Calculated properties

crystal; symmetry; case; functional; remark; result
tantalum (Ta); Im-3m; V(Ta)-mediated Co(Ta) diffusion, path: the lowest for long-range travel; RPBE; -; migration energy barrier 1.47 eV
Ti2AlN; P63/mmc; Ga migration by the interstitial mechanism; RPBE on r2SCAN geometries; not checked against measurements; "barrier to migration parallel to the (001) plane 0.13 eV; upper bound on the migration barrier for three-dimensional diffusion 7.64 eV; dissolution energy of Ga at the rate-limiting saddle point (reference: bulk gallium) 1.86 eV"
tungsten carbide (WC); P-6m2; Y diffusion via vacancies, substitutional on the W site, paired with V_W; PBEsol on r2SCAN geometries; "not checked against measurements; activation energies built on it missed their lab check"; "barrier to migration parallel to the (001) plane 4.49 eV; upper bound on the migration barrier for three-dimensional diffusion 4.58 eV; highest transition-state energy among the impurity hops, referenced to the ground-state impurity–vacancy complex 1.42 eV"
zircon (ZrSiO4); -; migration of the Ge interstitial, path: the lowest for long-range travel along one line, charge +4; HSE; "depends on the cell's size; not checked against measurements"; migration energy barrier 1.16 eV
TiSi; Pnma; Ta migration by the interstitial mechanism, axes b < c < a; RPBE on r2SCAN geometries; not checked against measurements; "barrier to migration parallel to the (100) plane 1.71 eV; migration barrier in all three dimensions 1.77 eV; dissolution energy of Ta at the rate-limiting saddle point (reference: bulk tantalum) 6.95 eV"
nickel disilicide (NiSi2); Fm-3m; Os diffusion via vacancies, substitutional on the Ni site, paired with V_Ni; r²SCAN; "not checked against measurements; activation energies built on it missed their lab check"; "migration barrier in all three dimensions 4.69 eV; highest transition-state energy among the impurity hops, referenced to the ground-state impurity–vacancy complex 4.69 eV"
Mo3Al intermetallic; Pm-3n; Ga diffusion via vacancies, starting from Ga_Mo + V_Mo, lowest-energy pair with Ga moved to the Al site; optB86b-vdW on r2SCAN geometries; "not checked against measurements; an upper bound; activation energies built on it missed their lab check"; "migration barrier in all three dimensions 3.23 eV; highest transition-state energy among the impurity hops, referenced to the ground-state impurity–vacancy complex 1.97 eV"
RhAl; Pm-3m; Au migration by the vacancy mechanism, on Rh's site, paired with a vacancy of Rh; RPBE on r2SCAN geometries; "not checked against measurements; an upper bound; activation energies built on it missed their lab check"; "migration barrier in all three dimensions 3.22 eV; highest transition-state energy among the impurity hops, referenced to the ground-state impurity–vacancy complex 2.12 eV"
diffusion of the pair of substitutional S and a vacancy on Ni sites in bulk NiAl; -; -; RPBE+D4; the same calculation in r2SCAN missed its lab check; activation energy for migration 2.76 eV
niobium nitride Nb4N3; I4/mmm; migration of the Li interstitial; r²SCAN; not checked against measurements; "barrier to migration parallel to the (001) plane 1.53 eV; migration barrier in all three dimensions 1.91 eV; dissolution energy of Li at the rate-limiting saddle point (reference: bulk lithium) 5.02 eV"
W; Im-3m; Y migration by the vacancy mechanism, on W's site, paired with a vacancy of W; optB86b-vdW on r2SCAN geometries; not checked against measurements; "migration barrier in all three dimensions 1.93 eV; highest transition-state energy among the impurity hops, referenced to the ground-state impurity–vacancy complex 0.47 eV; solute–vacancy binding energy (positive = attractive) 0.51 eV"
dinickel silicide (Ni2Si); Pnma; Pd diffusion via vacancies, at a Ni lattice site with a paired Ni vacancy, cell axes ordered b < a < c; optB86b-vdW on r2SCAN geometries; "not checked against measurements; activation energies built on it missed their lab check"; "migration energy along [010] 1.32 eV; in-plane (100) migration barrier, upper bound 1.35 eV; upper bound on the migration barrier for three-dimensional diffusion 1.52 eV; highest transition-state energy among the impurity hops, referenced to the ground-state impurity–vacancy complex 0.84 eV"
magnesium oxide (MgO); Fm-3m; V(Mg)-mediated Li(Mg) diffusion, path: the lowest for long-range travel, charge -3; GGA-PBEsol; "the pair may not be bound; not checked against measurements"; migration energy barrier 1.38 eV
ruthenium monosilicide (RuSi); Pm-3m; Zn diffusion via vacancies, substitutional on the Si site, paired with V_Si; RPBE on r2SCAN geometries; "not checked against measurements; activation energies built on it missed their lab check"; "migration barrier in all three dimensions 1.76 eV; highest transition-state energy among the impurity hops, referenced to the ground-state impurity–vacancy complex 1.76 eV"
theta-aluminum oxide; C2/m; migration of the N interstitial, path: the lowest for long-range travel along one line, charge -3; GGA-PBEsol; not checked against measurements; migration energy barrier 1.26 eV
trimolybdenum silicide (Mo3Si); Pm-3n; Zn diffusion via vacancies, substitutional on the Mo site, paired with V_Mo; RPBE on r2SCAN geometries; "not checked against measurements; an upper bound; activation energies built on it missed their lab check"; "migration barrier in all three dimensions 2.38 eV; highest transition-state energy among the impurity hops, referenced to the ground-state impurity–vacancy complex 1.04 eV"
diffusion of the pair of substitutional S and a vacancy on Si sites in bulk tetragonal MoSi2; -; -; RPBE+D4; the same calculation in r2SCAN missed its lab check; activation energy for migration 1.23 eV
titanium disilicide (TiSi2); Cmcm; migration of the Be interstitial, axes a < c < b; PBEsol on r2SCAN geometries; not checked against measurements; "migration energy along [001] 2.34 eV; barrier to migration parallel to the (010) plane 2.43 eV; migration barrier in all three dimensions 2.68 eV; dissolution energy of Be at the rate-limiting saddle point (reference: bulk beryllium) 4.06 eV"
zinc-blende GaSb; F-43m; B migration by the vacancy mechanism, path: the lowest for long-range travel, on Ga's site, paired with a vacancy of Ga, charge -3; GGA-PBEsol; not checked against measurements; "migration energy barrier 2.33 eV; pressure derivative of the migration barrier, dE_m/dP -1.2 Å^3; lowest slope of migration energy vs. tensile biaxial strain in the (001) plane among hop orientations -47 meV/%; rate of change of the diffusion barrier with equibiaxial tensile strain in the (001) plane, highest value over orientations 43 meV/%; min. dE_m/dε over orientations (uniaxial stress ∥ [110], tensile ε > 0) -27 meV/%; max. dE_m/dε over orientations (uniaxial stress ∥ [110], tensile ε > 0) 64 meV/%"
vanadium aluminum carbide (V2AlC); P6_3/mmc; La diffusion via vacancies, substitutional on the Al site, paired with V_Al; r²SCAN; "not checked against measurements; activation energies built on it missed their lab check"; "barrier to migration parallel to the (001) plane 1.54 eV; highest transition-state energy among the impurity hops, referenced to the ground-state impurity–vacancy complex 1.54 eV"
niobium trialuminide (NbAl3); I4/mmm; Zn diffusion via vacancies, substitutional on the Al site, paired with V_Al; PBEsol on r2SCAN geometries; "not checked against measurements; activation energies built on it missed their lab check"; "barrier to migration parallel to the (001) plane 1.08 eV; upper bound on the migration barrier for three-dimensional diffusion 1.25 eV; highest transition-state energy among the impurity hops, referenced to the ground-state impurity–vacancy complex 1.08 eV"
titanium carbide (TiC); Fm-3m; Fe diffusion via vacancies, substitutional on the C site, paired with V_C; r²SCAN; "not checked against measurements; a lower path may be missing; activation energies built on it missed their lab check"; "migration barrier in all three dimensions 2.24 eV; highest transition-state energy among the impurity hops, referenced to the ground-state impurity–vacancy complex 2.24 eV"
NiSi; Pnma; Hf migration by the vacancy mechanism, on Ni's site, paired with a vacancy of Ni, axes b < a < c; PBEsol on r2SCAN geometries; "not checked against measurements; an upper bound; activation energies built on it missed their lab check"; "migration energy along [010] 2.13 eV; in-plane (001) migration barrier, upper bound 2.81 eV; upper bound on the migration barrier for three-dimensional diffusion 2.81 eV; highest transition-state energy among the impurity hops, referenced to the ground-state impurity–vacancy complex 0.58 eV"
diffusion of the pair of substitutional Al and a vacancy on Co sites along the Σ11 (113)[1-10] symmetric tilt grain boundary in fluorite CoSi2; -; -; GGA-PBEsol; "not checked against measurements; the defect's lowest form includes an antisite, and might come apart; a path might leave an antisite behind; may depend on the cell's width; a lower path may exist"; "migration barrier along [1-10] 3.47 eV; migration barrier along [33-2] 3.47 eV; lowest-direction migration energy relative to bulk 0.87 eV; migration barrier in the easiest direction minus the bulk's, plus the segregation energy -0.92 eV"